{"compound": "pristine W(110)", "system": "surface W atom (bonded to 10 W, and to Cl of the adsorbate; level with the adsorbate-free surface's top heavy atom; one of 3 alike) beside the adsorbed product of the step MoO2Cl2 → MoO2Cl* + Cl*, θ = 0.88 nm⁻²", "method": "r2SCAN on r2SCAN+rVV10 geometries", "remark": "the product may have lower forms", "Q_Bader of W (ground state) [e]": 0.12, "final-state Bader charge of W, including the core-hole charge [e]": -0.43, "max–min spread in initial-state W 4f7/2 chemical shifts among like atoms [eV]": 0.08}
{"compound": "tungstenite (tungsten disulfide)", "space_group": "P63/mmc, No. 194", "system": "H at an interstitial site, 2H polytype, at the measured lattice, charge -1, atom: W with 6 S at 2.37 to 2.71 Å, 4.2 Å from the defect", "method": "r²SCAN", "QTAIM atomic charge of W in the ground state [e]": 1.25, "change in W Bader charge relative to the perfect crystal [e]": -0.11}
{"compound": "bare NiAl(110)", "system": "W atom (in C5O5W; bonded to 5 C, and to Al and Ni of the surface) of reacted W(CO)6 (split into C5O5W (on Al and Ni) and CO (on Ni)), coverage 1.08 per nm²", "method": "r2SCAN on r2SCAN+rVV10 geometries", "remark": "other products may be lower", "Q_Bader of W (ground state) [e]": 1.25, "final-state Bader charge of W, including the core-hole charge [e]": 0.87, "adsorbate Bader electron gain in the core-hole state (overstates charge transfer)": 0.96}